Computed values

DFT-PBEsol gives SnSi3CGe3 [Cm] an a of 7.677 Å, a lattice parameter b of 7.614 Å, a c lattice constant of 6.499 Å, a density of 4.633 g/cm³, an average distance from each atom to its closest neighbor of 2.142 Å and a β (conventional cell) of 125.2 °. DFT-PBEsol gives Ga incorporated on the Fe sublattice in FeCo3 [P-6m2] (site fraction 1/9) an a of 2.463 Å, a c lattice constant of 8.049 Å, an average distance from the impurity site to the 12 nearest atoms of 2.493 Å and an atomic volume change ΔΩ/Ω0 of 0.579 %. DFT-PBEsol predicts that Br incorporated on the Te sublattice in LiSbTe2 [P-421m] (site fraction 1/16) has an a of 7.361 Å, a c lattice constant of 4.304 Å, an average distance from the impurity site to the 5 nearest atoms of 2.983 Å and an atomic volume change ΔΩ/Ω0 of 0.232 %. DFT-PBE predicts that Cd substituting for B (site 3 of 3) in B6Sb5N [P31m] (1 in 18) has an a of 6.165 Å, a c lattice constant of 5.991 Å, a d_avg (doped site to nearest atom) of 2.123 Å and an atomic volume change ΔΩ/Ω0 of 4.146 %.